Computed values

[HSE06-D3(BJ)//r2SCAN+rVV10] (100) surface of Si₀.₅Ge₀.₅ in the 2×1 reconstruction with one H at each end of every dimer, etch step (*Ge)(*GeH)(*Si)SiF + HF(g) + H2O(g) → (*GeH)(*Si)SiF2 + *GeH + H2O(g) (HF breaking the Si-Ge back bond, with H2O as the proton's relay), reactant geometry at Si: r(Si–F) = 1.61, r(Si–Si) = 2.36, r(Si–Ge) = 2.39 and 2.46 Å, scissile bond 2.39 Å, A_cell = 1.22 nm² (remark: not checked against measurements; one random arrangement of the alloy): combined adsorption energy E_ads of both molecules in the pre-reaction complex (negative if favourable) = -0.82 eV, ΔE_rxn with reactants and products at infinite separation = -0.50 eV, final-state energy relative to the separated reactants (products still adsorbed) = -0.82 eV, energy required to desorb the volatile reaction product = 0.32 eV
[transition-state theory on r2SCAN+rVV10 (no better than guessing on published processes)] pristine W(110) compared to a-SiO₂ with a surface OH density of 4.1 per nm², initial uptake of (cyclopentadienyl)tris(dimethylamido)hafnium after the inhibitor 3-hexyne (100 Pa; a full layer wherever it stays), P_prec = 10 Pa (remark: this method missed its lab check on sticking probabilities; first steps on ideal surfaces, not a film's selectivity; one patch of a glass that a learned potential made; the slab has a lower form; this approach missed its lab check on selectivity; uptake on W(110) may be too low): decadic logarithm of the uptake rate ratio r(W(110))/r(SiO₂) at 150 °C = -31.6, decadic logarithm of the uptake rate ratio r(W(110))/r(SiO₂) at 250 °C = -27.7, decadic logarithm of the uptake rate ratio r(W(110))/r(SiO₂) at 350 °C = -25.0
[rev-vdW-DF2] O₂ adsorbed on O-precovered Rh(111) with 11.9 O atoms per nm², supercell area of 1.01 nm² (remark: this method missed its lab check on clean surfaces): adsorbate binding energy (negative = attractive) = -0.33 eV
[harmonic transition-state theory on r2SCAN+rVV10//rev-vdW-DF2] H₂O* + O* → 2 OH* on the Si-terminated TaSi₂(101̄2) surface (remark: the same calculation in rev-vdW-DF2 missed its lab check on barriers): log10 of the reverse rate constant in s⁻¹ at 300 °C, per site at unit coverages = 7.7
[r2SCAN with HSE06 band edges] ZrO2 (Pca21), As on Zr's site (remark: this method missed its lab check): highest stable defect charge state = 1 e, minimum stable charge state = -1 e
[DFT-r2SCAN] TaAs (I4₁md, #109), isolated 1.8 nm thick (112) slab, 16 atomic layers thick, inequivalent surfaces, Ta termination on top, current in the [111̄] direction at 300 K (remark: not checked against measurements; magnetic here, unlike the bulk, perhaps spuriously; functionals differ widely on its moments; very sensitive to the Fermi level): ballistic conductance per unit width for a Fermi level shift of -0.2 eV = 2.44 G₀/nm, ballistic conductance per unit width for a Fermi level shift of -0.1 eV = 1.30 G₀/nm, ballistic conductance per unit width for a Fermi level shift of +0.1 eV = 2.76 G₀/nm, ballistic conductance per unit width for a Fermi level shift of +0.2 eV = 3.56 G₀/nm
[r2SCAN+rVV10//rev-vdW-DF2] dissociation of adsorbed CH₃NHCCH₂ into adsorbed CH₂CNHCH₂ and H on Ni(111) (remark: the same calculation in rev-vdW-DF2 missed its lab check): E_a from the adsorbed reactant = 0.86 eV
[RPBE ΔSCF on r2SCAN+rVV10 geometries] bare, unpassivated (110) NiAl, Si atom (bonded to F and 3 C) of intact adsorbed SiMe3F, surface concentration Γ = 1.08 nm⁻² (remark: its lab check passed, but had no case like this; the hole is probably overscreened in this small cell): Si 2p3/2 binding energy (referenced to the Fermi level, calibrated to one measured line) = 102.12 eV
[r2SCAN+rVV10] hydroxylated (001) surface of monoclinic HfO₂ with 7.6 bridging OH groups per nm², gain peak (mostly the antisymmetric C-H stretch of CH3 bonded to Si) in the infrared difference spectrum (after less before, reacting groups only, field normal to the surface, 20 cm-1 line width) of the step O-H* + SiMe3(NMe2) → O-SiMe3* + HNMe2, 1.1 nm² surface cell (remark: such values missed their lab check in r2SCAN+rVV10; the product may have lower forms): ω_harm = 3087 cm^-1
[r2SCAN+rVV10] individual Cr atom on a free-standing 1H-WSe₂ membrane with a hole of one W atom and the six Se atoms bonded to it, relaxed adsorption geometry: Bader charge of Cr = 0.65 e, Cr magnetic moment (Hirshfeld) = 3.99 Bohr magnetons, net spin magnetization = 0 Bohr magnetons, nearest-neighbour Cr–W distance = 3.07 angstrom
[transition-state theory on rev-vdW-DF2 with r2SCAN+rVV10's prefactor] a single C adatom on bare MgO(100) (remark: the same calculation in r2SCAN+rVV10 missed its lab check on barriers; assumes that the spin changes freely along the path): Γ_hop per path in the easiest direction at 25 °C = 8.3e-08 s⁻¹, Γ_hop per path in the easiest direction at 100 °C = 0.00069 s⁻¹, Γ_hop per path in the easiest direction at 250 °C = 20 s⁻¹, Γ_hop per path in the easiest direction at 400 °C = 6000 s⁻¹
[DFT-r2SCAN] O vacancy with one H inside, in amorphous GaZnO (cation ratio Ga:Zn = 1:1), H bound to a pair of Zn atoms at distances of 1.61 and 1.63 Å, q = +1, no O closer to H than the one at 2.68 Å (remark: a learned potential made the glass; this method's wavenumbers just missed their lab check): ω_max of H (harmonic) = 1997 cm^-1, Bader charge of H = -0.44 e